## AlF<sub>3</sub> on the Al/Rh-terminated (110) surface of RhAl
rev-vdW-DF2 results
closest Al(ads)–Rh(surf) contact: 2.44 Å
shortest adsorbate-surface Al-Al bond length: 2.85 Å
closest F(ads)–Al(surf) contact: 1.91 Å
longest Al–F bond in the adsorbed species: 1.82 Å

## AlH3(NMe3) adsorbed on bare Rh(111), adsorbed without dissociation, 1.01/nm²
r²SCAN+rVV10 results
remark: partly dissociated, with a bond stretched by over 18%
shortest bond length between an Al atom of the adsorbate and an Rh atom of the surface: 2.35 Å
shortest bond length between an H atom of the adsorbate and an Rh atom of the surface: 1.62 Å
largest adsorption-induced change in Al-H bond length: 0.327 Å
largest adsorption-induced change in Al-N bond length: -0.065 Å